Computed values

formula	symmetry	method	remark	transverse acoustic velocity v_T in polycrystalline form [km/s]	Debye temperature Θ_D from the average sound velocity [K]
monoclinic Ge2SnTeS3	Cm	PET-OMAD-S (machine-learned potential)	-	2.000	230.4
Mo3AsP2	R32	PET-OMAD-S (machine-learned potential)	-	3.600	488.4
monoclinic GaIn2Ag3O6	C2/m	MACE-MPA-0 (machine-learned potential)	-	2.346	322.2
monoclinic Sc4SiGe3	Cm	PET-OMAD-S (machine-learned potential)	-	3.658	457.3
cubic NbTaSc6O2	Fm-3m	SevenNet-0 (machine-learned potential)	-	3.744	479.0
cubic Rh6Sm2BC	Fm-3m	PET-OMat-S (machine-learned potential)	-	2.773	374.6
NbV3Au2	P-1	GGA-PBEsol	-	2.238	303.4
monoclinic Y2GaScInN5	Cm	GGA-PBEsol	-	2.611	354.1
monoclinic AuMgCsSe2	P2/c	GGA-PBEsol	doubtful: it relaxed to a cell whose proportions differ from the given one's by over 8%	1.296	140.6
BaSr2CdTe4	Cmmm	GGA-PBEsol	-	1.764	179.1
monoclinic Al2In4NSb3As2	Pm	GGA-PBEsol	-	2.154	240.1
monoclinic In2MgCl4	C2/m	GGA-PBEsol	-	1.452	162.0